Simulation summary

With GGA-PBEsol, we obtain for migration of the Al interstitial in cubic boron arsenide in F-43m (path: the lowest for long-range travel, charge +3) (remark: not checked against measurements) an activation barrier for hopping of 2.05 eV, a ΔVm (> 0 if the migration barrier rises under compression) of 4.0 Å^3, a dE_m/dε for in-plane biaxial strain, (001) plane (ε > 0 in tension) of -52 meV/%, a min. dE_m/dε over orientations (uniaxial stress ∥ [110], tensile ε > 0) of -55 meV/% and a max. dE_m/dε over orientations (uniaxial stress ∥ [110], tensile ε > 0) of 5 meV/%. Calculations on vacancy-mediated Cr diffusion in ruthenium monosilicide (RuSi) in Pm-3m (on the Ru sublattice, in a pair with one Ru vacancy) with RPBE on r²SCAN geometries (remark: not checked against measurements; an upper bound; sensitive to the numerical settings; activation energies built on it missed their lab check) yield a migration barrier in all three dimensions of 3.22 eV and a highest saddle-point energy for solute jumps, relative to the most stable solute–vacancy pair of 2.78 eV. With PBEsol on r²SCAN geometries, we obtain for Cr migration by the vacancy mechanism in Ni2Al3 in P-3m1 (on Al's site, paired with a vacancy of Al) (remark: not checked against measurements; an upper bound; activation energies built on it missed their lab check) a barrier to migration parallel to the (001) plane of 0.62 eV, an upper bound on the 3D migration barrier of 1.14 eV and a highest saddle-point energy for solute jumps, relative to the most stable solute–vacancy pair of 0.62 eV. With r²SCAN, we obtain for migration of the Ga interstitial in hafnium monocarbide (HfC) in Fm-3m (remark: not checked against measurements) a migration barrier in all three dimensions of 1.98 eV and a solution energy at the highest saddle point, relative to bulk Ga of 8.86 eV.